DFT results

We ran r²SCAN on SrRhSb (P2_1/c) and found that its formation enthalpy is -0.88 eV per atom.